DFT results

Calculations on an O_i (q = 0) center in Ag2CuAlSe4 in I-4, no. 82 (32-atom cell) with PBEsol yield a DOS within ~0.4 eV of EF of 0.593 states/eV per atom.
Calculations on O substituting for C (site 1 of 2) in Ti2CN in P-1 (1 in 6) with HSE06 yield a DOS within ~0.4 eV of EF of 0.281 states/eV per atom.
Calculations on Lu5ScIrO12 in P1, no. 1 with HSE06 yield a calculated bandgap energy of 2.0 eV.
Calculations on a neutral As-on-Sb antisite (site 1 of 2) in In2Ga2AsSb3 in Amm2 (32-atom cell, from the pure elements) with MS1 (remark: doubtful: it includes the strain energy of another functional's geometry) yield a ΔEf of -0.3 eV.
Calculations on a V_Na (q = 0) center (site 3 of 3) in Na3LuCl6 in R3, no. 146 (30-atom cell) with TASK yield a net spin magnetisation per cell of 1 μB and a largest local magnetic moment (spin contribution) of 0.126 μB.
Calculations on a V_S (q = 0) center (5-fold site) in La6YS8 in I4/mmm, no. 139 (30-atom cell) with HSE06 yield a DOS within ~0.4 eV of EF of 0.367 states/eV per atom.
Calculations on a neutral Nb interstitial in Nb2MoSe6 in P-1 (36-atom cell) with optB88-vdW yield a DOS within ~0.4 eV of EF of 0.384 states/eV per atom.
Calculations on the (010) surface of Ca2VO4 in Pbam (9.2 Å film) with LDA+U yield a largest local magnetic moment (spin contribution) of 1.023 μB.
With PBEsol, we obtain for Na2YInSe4 in P2/m, no. 10 a volume of 24 Å^3/atom.
Calculations on a V_C (q = 0) center (site 1 of 2) in Ti8C3N2 in C2/m, no. 12 (26-atom cell) with HISS yield a DOS within ~0.4 eV of EF of 0.443 states/eV per atom.
Calculations on a (110) slab of SrAuAg in Pnma, no. 62 (6.0 Å film) with SG4 (remark: doubtful: it includes the strain energy of another functional's geometry) yield a γ_surf of 0.9 J/m2.
With PBEsol, we obtain for the (110) surface of SrScCuTe3 in Cmcm (12.1 Å film) a γ_surf of 0.6 J/m2.
With rVV10, we obtain for Mo2SSe2Te in Cm, no. 8 a hole eff. mass (directional harmonic avg.) of 1.107 m_0, a Voigt–Reuss–Hill shear modulus of 27.68 GPa, a Hill Young's modulus EH of 69.14 GPa and a Hill-averaged Poisson ratio of 0.249.
With PBEsol, we obtain for an Ag_Au (q = 0) center (next to 8 Ag and 4 Au) in Au3Ag2 in I4/mmm, no. 139 (25-atom cell) a DOS within ~0.4 eV of EF of 0.245 states/eV per atom.
Calculations on La2CuZnSi2 in P-6m2 with r2SCAN yield a formation energy per atom of -0.7 eV/atom.
With HSE06, we obtain for a Cd_Bi center in Cu4Sn3Bi in Pmm2, no. 25 (1 in 4) a DOS within ~0.4 eV of EF of 0.289 states/eV per atom.
Calculations on CdHg6SeTeS5 in Cm, no. 8 with LDA (remark: doubtful: it includes the strain energy of another functional's geometry) yield a formation energy per atom of -0.3 eV/atom.
With r2SCAN, we obtain for Na2LiBa3SbBi2 in Amm2 a vt (polycrystal) of 1.857 km/s and a Debye temperature (elastic) of 185.8 K.
Calculations on Sr2ZrAlO6 in Fm-3m, no. 225 with LDA yield a DOS within ~0.4 eV of EF of 0.487 states/eV per atom.
With LDA, we obtain for a (001) slab of Zr2Zn3 in Cmcm, no. 63 (6.3 Å film) (remark: doubtful: it includes the strain energy of another functional's geometry) a γ_surf of 2.2 J/m2.
Calculations on LuBiO4 in I41/a with r²SCAN+rVV10 (remark: doubtful: it includes the strain energy of another functional's geometry) yield a formation energy per atom of -2.3 eV/atom.
With vdW-DF2, we obtain for a V_O (q = 0) center (site 3 of 4) in CdZn6O7 in Imm2, no. 44 (28-atom cell, from the pure elements) (remark: doubtful: it includes the strain energy of another functional's geometry) a ΔEf of 3.2 eV.
With DD-PBE0, we obtain for Sb substituting for Se (site 2 of 5) in Cd8S3Se5 in P3m1 (1 in 15) a calculated gap between the highest occupied and lowest unoccupied levels of 0.000 eV.
Calculations on SnTe2 in P-3m1, no. 164 with HSE06 (remark: doubtful: it includes the strain energy of another functional's geometry) yield a formation energy per atom of -0.1 eV/atom.
Calculations on a (110) slab of W2IrPt in P4/mmm, no. 123 (7.7 Å film) with HSE12s yield a DOS within ~0.2 eV of EF of 0.492 states/eV per atom.
Calculations on CoSi in P21/c, no. 14 with HSE06 yield a DOS within ~0.2 eV of EF of 0.075 states/eV per atom.
Calculations on a V_Se (q = 0) center (next to 1 Be) in BeCdHg6Se8 in P-42m, no. 111 (32-atom cell) with r2SCAN yield a calculated widest gap in the density of states around EF of 0.815 eV and a calculated gap between the highest occupied and lowest unoccupied levels of 0.815 eV.
With TPSSh, we obtain for CoTcCl6 in P-31m, no. 162 a calculated widest gap in the density of states around EF of 1.868 eV, a calculated gap between the highest occupied and lowest unoccupied levels of 1.868 eV and a largest local magnetic moment (spin contribution) of 2.529 μB.
With HISS, we obtain for Ta4AuSiC2 in P-6m2 a DOS within ~0.4 eV of EF of 0.303 states/eV per atom.
With PBEsol+DMFT, we obtain for NaMgCuF6 in P312, no. 149 a max. long-lived d moment (PM state) of 1.789 μB and a largest instantaneous d-electron local moment of 1.838 μB.
With PBEsol+DMFT, we obtain for the (110) surface of Sc4TiIn5 in P4/mmm (4.4 Å film) a max. long-lived d moment (PM state) of 0.895 μB, a largest instantaneous d-electron local moment of 1.829 μB and a mass enhancement factor of 1.526.
Calculations on IrRhGe4 in I41/amd, no. 141 with PBEsol yield a volume of 17 Å^3/atom.